DFT results

## Zr₃MoAl₈ (space group R3m)
DFT-r2SCAN results
ΔEf: -0.45 eV/atom

## CdGa₂Cl₈ (space group C2/m)
r²SCAN+rVV10 results
ΔEf: -1.40 eV/atom